DFT results

| Crystal | Space group | Method | Minimum site-exchange energy of two unlike atoms [eV] |
|---|---|---|---|
| Ag1 Te2 Y1 | P-421m | r²SCAN+rVV10 | 1.01 |